Calculated properties

| Compound | Case | Functional | Remark | Shortest bond from adsorbate O to surface La [Å] | Largest change in O-O bond length on adsorption [Å] |
|---|---|---|---|---|---|
| O2 adsorbed on hydroxylated hexagonal La2O3(0001), with 10.0 OH per nm² | coverage 0.83 per nm², intact | r2SCAN+rVV10 | one of several forms of this termination; the surface is metastable, as it has a lower form | 3.19 | 0.005 |